DFT results

## O vacancy with added H near the interface of SiO$_2$ on Si$_{0.75}$Ge$_{0.25}$(001) strained to Si, at a depth of 0.3 Å in the Si$_{0.75}$Ge$_{0.25}$ from interface 1
r2SCAN results
remark: one site in one model; the same calculation in HSE06 missed its lab check
(+1/0) charge transition level above the VBM of Si$_{0.75}$Ge$_{0.25}$: 0.34 eV
(0/-1) charge transition level above the VBM of Si$_{0.75}$Ge$_{0.25}$: 0.42 eV